HSE06 predicts that Pb$_2$TiF$_8$ (lead titanium fluoride) (C2/m, No. 12) has a calculated bandgap of 4.42 eV. B3PW91 gives MgHg$_2$S$_3$ (magnesium mercury sulfide) (Cc, No. 9) (+2.4% uniaxial strain along [010]) a calculated bandgap of 1.84 eV. HSE12s gives Y3CuZn2 (P-3m1) (on the lattice of Y3AuZn2) a calculated bandgap of 0.00 eV. r²SCAN predicts that PdAuO$_2$ (palladium gold oxide) (P2/m, No. 10) has a calculated bandgap of 0.00 eV. HSE06+D3(BJ) gives Zr$_2$TiSSe$_5$ (Cm, No. 8) (at 0.5 GPa) a calculated bandgap of 0.36 eV. DD-r2SCANH predicts that MgLa$_2$TiO$_6$ (magnesium lanthanum titanium oxide) (R$\bar{3}$, No. 148) has a calculated bandgap of 5.63 eV. HSE06 predicts that BaBi$_2$O$_4$ (barium bismuth oxide) (Cmcm, No. 63) has a calculated bandgap of 1.84 eV. HSE06 predicts that LaRu2GeP (I4mm) (+2% biaxial strain in the (001) plane, other dimensions held) has a calculated bandgap of 0.00 eV. TASK predicts that ordered Rb$_{1.5}$K$_{0.5}$S (P$\bar{4}$m2, No. 115) has a calculated bandgap of 4.69 eV. LDA predicts that zinc-blende SiGe (F-43m) (+2.25% uniaxial strain along [110], other dimensions held) has a calculated bandgap of 0.36 eV. As measured, Si0.5Ge0.5 (alloy, amorphous) has an optical gap of 1.45 eV (film, hydrogenated a-Si,Ge:H, about 50 at.% Ge, glow discharge, Tauc plot). PBEsol predicts that HfW$_2$AlN$_4$ (hafnium tungsten aluminum nitride) (P3m1, No. 156) has a calculated bandgap of 0.00 eV. mBJ gives Cs$_4$ZnAsP (R3m, No. 160) a calculated bandgap of 2.16 eV. B3PW91 predicts that Ga4PAsSb2 (Pmm2) (-0.75% uniaxial strain along [010]) has a calculated bandgap of 1.02 eV. HLE16 gives Mg$_2$Ge$_2$PSb$_3$ (C2, No. 5) a calculated bandgap of 0.60 eV. PBEsol predicts that EuMoCoP$_2$ (europium molybdenum cobalt phosphide) (I$\bar{4}$m2, No. 119) has a calculated bandgap of 0.00 eV. GW (G0W0@r2SCAN) gives SnCdHgZnS$_4$ (Pm, No. 6) a calculated bandgap of 2.45 eV. r²SCAN predicts that Zr$_3$Ti$_3$AgIn intermetallic (R3, No. 146) has a calculated bandgap of 0.00 eV. HSE06 gives Co4Ni4AsP3 (I4mm) (at 10 GPa) a calculated bandgap of 0.00 eV. HSE06 predicts that D022 VNi3 (I4/mmm) has a calculated bandgap of 0.00 eV. HSE06 gives Mg2Zn3Se4Te (R3m) a calculated bandgap of 1.55 eV. HSE06 gives BaCu$_2$O$_2$ (barium copper oxide) (I4$_1$/amd, No. 141) (+3% shear strain between [100] and [001]) a calculated bandgap of 2.60 eV. PBE0 predicts that InAl3P2As2 (Amm2) has a calculated bandgap of 2.46 eV. PBEsol predicts that CdHfN$_2$ (cadmium hafnium nitride) (R$\bar{3}$m, No. 166) (on the lattice of ZnHfN2) has a calculated bandgap of 0.71 eV. B1WC predicts that CoAsO4 (C2/m) (at 6 GPa) has a calculated bandgap of 3.46 eV.